Na2Fe4CrV5O16 [C2221] was studied in r²SCAN+U, where its density equals 4.60 g/cm^3 and its signed distance to the hull of all other phases (positive above) equals 23 meV per atom.

GaSb was studied in DFT-HSE06, where its calculated energy band gap equals 0.75 eV. Measurements on it find a band gap of 0.7 eV (cubic, 300 K).

Within DFT-HSE06, CaNbO3 [Pnma] is found to have a volume of 12.2 Å^3/atom.

Rb4Zn6Ga4SnSb12 [I-43m] (temperature: 600, bands: hse06, carriers: holes, doping: 19) was studied in phonons at Γ and the response to a field (r²SCAN), where its DC dielectric constant specified in the AMSET settings equals 16.5 and its effective energy of the polar optical phonons equals 13 meV.

Within r²SCAN+rVV10, a (10-2)-oriented surface of TlI2 [P21/c] is found to have a surface energy σ of 0.17 J/m^2.

A (0001)-oriented surface of Ge2Te3 [R-3m] was studied in r²SCAN+rVV10, where its surface energy σ equals 0.18 J/m^2.

LiCuTe [R-3m] was studied in DFT-HSE06, where its calculated smallest valence-to-conduction band separation at the same k-point equals 2.33 eV.

Within DFT-r2SCAN, Re2Mn3Be [Cmcm] is found to have a shear modulus of elasticity of 112 GPa and an E of 279 GPa.